DFT results

crystal, symmetry, theory, result
FeMgLiF6, "P312, No. 149", r2SCAN+U, largest atomic moment 4.13 μB; magnetisation 0.00 T; lead of parallel spins over the best other order -2 meV per magnetic atom
BC2N, "R3m, No. 160", DFT (PBE), net moment 0.00 μB/atom